Calculated properties

Formula; Space group; Method; Remark; Energy relative to the ordered P-31c structure [meV/atom]
LiCaAlF6 (LiCAF); P312, trigonal; WC; doubtful: it includes the strain energy of another functional's geometry; 0.639